Calculated properties

Q: What does r²SCAN give for interstitial F at the Σ3 (112)[1-10] symmetric tilt grain boundary in L12 Al3Sc (0.61 solute atoms per nm²) (remark: not checked against measurements)?
A: The lowest segregation energy relative to the same kind of site in bulk Al3Sc (negative if bound) is -1.14 eV.